Calculated properties

Compound  Space group  System  Method  Remark  Result
NbN  P-6m2  K migration by the vacancy mechanism, on Nb's site, paired with a vacancy of Nb  optB86b-vdW on r2SCAN geometries  not checked against measurements; a structure wasn't relaxed in its final electronic state  Eb(solute–vacancy), with Eb > 0 for attraction 0.78 eV
amorphous multicomponent oxide with In, Ga and Zn cations in a mole ratio of 3:2:1  -  O atom (bonded to 2 In, 1 Ga and 1 Zn; 3.75 Å from the defect) at interstitial H (charge -1; as a hydroxyl; nearest metals In at 2.5 Å, In at 2.6 Å, Ga at 2.6 Å, In at 2.6 Å and In at 2.8 Å)  HSE06 on r2SCAN geometries  such values missed their lab check; a learned potential made the glass; it may ionize in a larger cell; metals trap two of the electrons, and in HSE06 such forms are almost never as stable as charge +1; the sign means little, as η is near 1  C_Q(¹⁷O) 2.06 MHz
amorphous indium-gallium oxide (1:5 In:Ga)  -  O atom (bonded to 4 Ga at 1.89 to 2.28 Å), defect-free, quenched sample 4  LAK on r2SCAN geometries  such values missed their lab check; a learned potential made the glass  C_Q(¹⁷O) -3.17 MHz
gas-phase ligand-exchange reaction HfF4 + SiH(CH3)3 → HfHF3 + SiF(CH3)3  -  -  r2SCAN-D4//ωB97X-D3(BJ)  not checked against measurements  enthalpy of activation at 298 K (singlet pathway, from separated reactants) 72.2 kJ mol⁻¹
gaseous La(iPr-fmd)3  -  name: tris(N,N'-diisopropylformamidinato)lanthanum  ωB97X-D3(BJ)  -  r(La-N) (center to ligand) 2.528 Å; min ∠N-La-N 54 °; maximum bond angle θ(N-La-N) 143 °
hydrogen-terminated silicon (100)-(2×1) with one hydrogen atom at each end of every dimer  -  those unreacted Si-H bonds that were held in place (7 per cell) around the step Si-H* + Hf(NEtMe)4 → Si-NEtMe* + HfH(NEtMe)3, 1.2 nm² cell  finite-field PBEsol  not checked against measurements; the product may have lower forms; each bond is taken as a local mode  total IR int. of their str. modes (after step, out-of-plane E-field) 88 km/mol
hydroxylated monoclinic ZrO2(-111), with 4.5 bridging OH per nm²  -  C atom (bonded to 3 C and Pt) of intact adsorbed Pt(MeCp)Me3, coverage 0.75 per nm²  PBEsol ΔSCF on r2SCAN+rVV10 geometries  its lab check passed, but had no case like this  binding energy Eb of the carbon 1s level with respect to the vacuum level of the surface without adsorbates (calibrated to one measured line) 289.85 eV
gaseous AlH2Ph  -  name: dihydrido(phenyl)aluminium  binary-encounter-Bethe (BEB) theory on G0W0 levels//ωB97X-D3(BJ)  this method missed its lab check  maximum of the total ionization cross section σ_ion(E) for electron collisions 18.1 Å²